Calculated properties

MgCd2ZnSe4 (space group Imm2, orthorhombic) by revPBE (remark: doubtful: it includes the strain energy of another functional's geometry) => ΔHf -0.8 eV per atom
PbCdSeTe (space group Amm2) by PBE+D3(BJ) => ΔHf -0.3 eV per atom
Ti2Nb3VN6 (space group P3m1, trigonal) by rev-vdW-DF2 (remark: doubtful: it includes the strain energy of another functional's geometry) => ΔHf -1.4 eV per atom
β-Ni2As2O7 (space group C2/m) by PBE+U => ΔHf -1.5 eV per atom
Cd2AgIn (space group F-43m, cubic) by PET-OMat-S (machine-learned potential) => ΔHf 0.0 eV per atom
BaSr2Zr3O9 (space group P-3m1, trigonal) by SevenNet-l3i5 (machine-learned potential) => ΔHf -3.2 eV per atom
AgLiO (space group P4/mmm, tetragonal) by SevenNet-0 (machine-learned potential) => ΔHf -0.9 eV per atom
ZnGeN2 (zinc germanium dinitride) (space group Ima2, orthorhombic) by PET-OMat-S (machine-learned potential) => ΔHf 0.2 eV per atom
ScInGa2O6 (space group R3, rhombohedral) by r²SCAN => ΔHf -2.4 eV per atom
Ba2AlTaO6 (barium aluminum tantalate) (space group P4/mmm, tetragonal) by PBE => ΔHf -2.9 eV per atom
Er4Ni5Ge6 (space group Cmc21, orthorhombic) by PBE => ΔHf -0.6 eV per atom
Ba2ZrTiO6 (space group Amm2) by rSCAN (remark: doubtful: it includes the strain energy of another functional's geometry) => ΔHf -3.5 eV per atom